At the rev-vdW-DF2 level, the band of the bend of OH bonded to Si (mixed with the Si-O stretch of OH bonded to Si; motion of the slab's own bonds; the 3rd highest in wavenumber of 3 such; one mode per cell) at the reacting site after the step O-H* + HfCp(NMe2)3 → O-Hf(C5H5)(NMe2)2* + HNMe2 on α-cristobalite SiO₂(101) with a single-silanol density of 4.9 nm⁻² (computational cell 1.6 nm² in area) (remark: not checked against measurements; the product may have lower forms) shows an infrared intensity per cell for polarization perpendicular to the surface of 3.6 km/mol.